Simulation summary

DFT (r2SCAN) predicts that a silicon antisite on the tantalum site in ditantalum silicide (Ta2Si) (space group I4/mcm) has a relaxation volume V_rel calculated with a supercell of 192 lattice sites of -3.6 Å³, a shortest defect–Ta distance of 2.62 Å, a Δr(Si), displacement of the defect atom from the site centre of 0.19 Å and a QTAIM charge of the Si defect atom of -0.28 e.
RPBE on r2SCAN geometries predicts that slip by 1/2[1-11] on (110) in CoAl (space group Pm-3m) (under 2% tensile biaxial strain in the plane) (remark: not checked against measurements; the energy rises all the way to the end) has a γ_us (normal and lateral relaxation) of 1235 mJ/m².